compound	case	method	result
Ir(CH2CHCH2)(CO)3(ads) → Ir(CH2CHCH)(CO)3(ads) + H(ads) on Ir(211) at a CH2CHCH2 precoverage of 2.2 nm⁻²	1.82 nm² surface supercell	rev-vdW-DF2	breaking C-H bond distance at the TS 1.52 Å; ν_imag of the transition state (magnitude, slab frozen) 822 1/cm; net Bader charge of the adsorbate at the transition state -0.60 e; ZPE correction to E_a,fwd -0.11 eV
elementary step Rh(CH2CHCH2)(CO)2* + O* → Rh(CH2CHCH)(CO)2* + OH* on Rh(100)	-	rev-vdW-DF2	breaking C-H bond distance at the TS 1.38 Å; hydrogen-oxygen distance in the activated complex (bond being formed) 1.20 Å; ν_imag of the transition state (magnitude, slab frozen) 1341 1/cm; net Bader charge of the adsorbate at the transition state -1.11 e; ZPE correction to E_a,fwd -0.15 eV